Computed values

When a defect pair of a Zn atom occupying an In lattice site and a Ti atom occupying an In lattice site in c-In₂O₃ (charge +1, spin 1/2, on the In site with 6 O at a mean 2.19 Å and the In site with 6 O at a mean 2.19 Å, about C1 symmetry, nucleus: In with 6 O at 2.15 to 2.19 Å, 2.16 Å from the atom with the most spin) is calculated with DD-PBE0 on HSE06 geometries (remark: a lower, rearranged state exists), the NQCC of ¹¹⁵In is -97.0 MHz and the local spin population from Voronoi analysis is -0.009 electrons.